DFT results

the Bethe-Salpeter equation (on r2SCAN's bands) run on ZnN4H8Cl2 [C2/m] finished: S_1 exciton binding energy (BSE) = 1.037 eV, singlet–triplet energy gap ΔE_ST = 445.5 meV, lowest bright exciton oscillator strength for optimally polarised light = 3.2 per nm³, total oscillator strength density of the lowest-lying bright exciton = 1.06 per nm³, energy spacing from the lowest singlet exciton (S_1) to the first nondark one = 279 meV, energy of the first bright exciton relative to the lowest singlet exciton = 279 meV
the Bethe-Salpeter equation (on r2SCAN's bands) run on Ba₃NiO₄ [I4/mmm, tetragonal] finished: S_1 exciton binding energy (BSE) = 1.529 eV, energy of the first bright exciton relative to the lowest singlet exciton = 1120 meV, energy spacing from the lowest singlet exciton (S_1) to the first nondark one = 1120 meV, total oscillator strength density of the lowest-lying bright exciton = 0.90 per nm³, lowest bright exciton oscillator strength for optimally polarised light = 1.4 per nm³, singlet–triplet energy gap ΔE_ST = 640.6 meV
the Bethe-Salpeter equation (on r2SCAN's bands) run on CuGa2F7 [C2/c] finished: S_1 exciton binding energy (BSE) = 1.311 eV, energy of the first bright exciton relative to the lowest singlet exciton = 1099 meV, energy spacing from the lowest singlet exciton (S_1) to the first nondark one = 859 meV, total oscillator strength density of the lowest-lying bright exciton = 0.27 per nm³, lowest bright exciton oscillator strength for optimally polarised light = 0.8 per nm³, singlet–triplet energy gap ΔE_ST = 732.2 meV
the Bethe-Salpeter equation (on r2SCAN's bands) run on C₈H₁₀BN [P2₁, monoclinic] finished: S_1 exciton binding energy (BSE) = 1.138 eV, energy of the first bright exciton relative to the lowest singlet exciton = 0.000 meV, energy spacing from the lowest singlet exciton (S_1) to the first nondark one = 0.000 meV, total oscillator strength density of the lowest-lying bright exciton = 0.55 per nm³, lowest bright exciton oscillator strength for optimally polarised light = 1.7 per nm³, singlet–triplet energy gap ΔE_ST = 1335.5 meV
the Bethe-Salpeter equation (on r2SCAN's bands) run on LuCuO2 [R-3m] finished: S_1 exciton binding energy (BSE) = 0.649 eV, energy of the first bright exciton relative to the lowest singlet exciton = 169 meV, energy spacing from the lowest singlet exciton (S_1) to the first nondark one = 169 meV, total oscillator strength density of the lowest-lying bright exciton = 9.24 per nm³, lowest bright exciton oscillator strength for optimally polarised light = 13.9 per nm³, singlet–triplet energy gap ΔE_ST = 353.9 meV
the Bethe-Salpeter equation (on r2SCAN's bands) run on Sn(NH3)ICl [P-1] finished: S_1 exciton binding energy (BSE) = 0.441 eV, singlet–triplet energy gap ΔE_ST = 496.8 meV, energy spacing from the lowest singlet exciton (S_1) to the first nondark one = 134 meV
the Bethe-Salpeter equation (on r2SCAN's bands) run on Rb₂Pt [Pn-3m, cubic] finished: S_1 exciton binding energy (BSE) = 0.619 eV, singlet–triplet energy gap ΔE_ST = 370.4 meV, lowest bright exciton oscillator strength for optimally polarised light = 1.0 per nm³, total oscillator strength density of the lowest-lying bright exciton = 1.03 per nm³, energy spacing from the lowest singlet exciton (S_1) to the first nondark one = 0.000 meV, energy of the first bright exciton relative to the lowest singlet exciton = 0.000 meV
the Bethe-Salpeter equation (on r2SCAN's bands) run on CsTaI₆ [C2/c, monoclinic] finished: S_1 exciton binding energy (BSE) = 0.353 eV, energy of the first bright exciton relative to the lowest singlet exciton = 47 meV, energy spacing from the lowest singlet exciton (S_1) to the first nondark one = 47 meV, total oscillator strength density of the lowest-lying bright exciton = 0.17 per nm³, lowest bright exciton oscillator strength for optimally polarised light = 0.5 per nm³, singlet–triplet energy gap ΔE_ST = 138.7 meV
the Bethe-Salpeter equation (on r2SCAN's bands) run on Na₅Ge₂Se₅ [P-1, triclinic] finished: S_1 exciton binding energy (BSE) = 0.296 eV, energy of the first bright exciton relative to the lowest singlet exciton = 39 meV, energy spacing from the lowest singlet exciton (S_1) to the first nondark one = 19 meV, total oscillator strength density of the lowest-lying bright exciton = 0.45 per nm³, lowest bright exciton oscillator strength for optimally polarised light = 1.4 per nm³, singlet–triplet energy gap ΔE_ST = 169.9 meV
the Bethe-Salpeter equation (on r2SCAN's bands) run on Ba₂Re₂O₉ [Pnma, orthorhombic], gap: G0W0 finished: S_1 exciton binding energy (BSE) = 1.310 eV, energy of the first bright exciton relative to the lowest singlet exciton = 304 meV, energy spacing from the lowest singlet exciton (S_1) to the first nondark one = 177 meV, singlet–triplet energy gap ΔE_ST = 922.7 meV
the Bethe-Salpeter equation (on r2SCAN's bands) run on chalcopyrite NaPN₂ finished: S_1 exciton binding energy (BSE) = 0.739 eV, energy of the first bright exciton relative to the lowest singlet exciton = 0.000 meV, energy spacing from the lowest singlet exciton (S_1) to the first nondark one = 0.000 meV, total oscillator strength density of the lowest-lying bright exciton = 3.50 per nm³, lowest bright exciton oscillator strength for optimally polarised light = 5.2 per nm³, singlet–triplet energy gap ΔE_ST = 177.3 meV
the Bethe-Salpeter equation (on r2SCAN's bands) run on LiMoOCl₂F₃ [C2/m, monoclinic] finished: S_1 exciton binding energy (BSE) = 2.046 eV, energy of the first bright exciton relative to the lowest singlet exciton = 308 meV, energy spacing from the lowest singlet exciton (S_1) to the first nondark one = 0.000 meV, total oscillator strength density of the lowest-lying bright exciton = 0.43 per nm³, lowest bright exciton oscillator strength for optimally polarised light = 1.3 per nm³, singlet–triplet energy gap ΔE_ST = 491.6 meV